First-principles data

| compound | space group | case | functional | γ_surf [J m⁻²] |
|---|---|---|---|---|
| gamma-yttrium disilicate | - | (011)-oriented surface | DFT (r2SCAN) | 1.29 |
| hexagonal Ba3ZrRu2O9 (barium zirconium ruthenium oxide) | No. 194 | (10-11)-oriented surface | DFT (r2SCAN) | 1.26 |
| Sc4SbTe3 | P63/mmc | (10-11) surface | r2SCAN+rVV10 | 0.91 |
| monoclinic SrLaMgSbO6 | No. 7 | (001)-oriented surface | DFT (r2SCAN) | 1.46 |